DFT results

* hcp Ru, (10-11)-oriented surface, 8.2 Å film: r2SCAN+D3(BJ)-ATM work function 4.96 eV; vs observed: Ru (hcp, P63/mmc): work function = 4.71 eV (298 K)
* SrNi4In2 (No. 140), (101)-oriented surface, 8.3 Å film: DFT (PBEsol) work function 3.59 eV
* ordered LaGa0.5Al2.5 (No. 38), (010)-oriented surface, 9.9 Å film: r2SCAN meta-GGA work function 3.45 eV
* TiPdGe (P63mc), (11-20) surface, 8.4 Å film: r2SCAN meta-GGA work function 4.37 eV
* Fe3CoNi, slab model of the (11-20) surface, about 7 Å thick: r2SCAN meta-GGA (remark: not the ground state) work function 4.07 eV
* Sc4Au3Sn (R-3m), (10-10) surface, 5.6 Å film: DFT (PBEsol) work function 3.84 eV
* ZrNiCuSi2 (No. 119), (100)-oriented surface, 5.6 Å film: r2SCAN+rVV10 work function 4.67 eV
* Au8Zn2Sn (No. 12), (100)-oriented surface, 21.2 Å film: r2SCAN+SOC work function 4.89 eV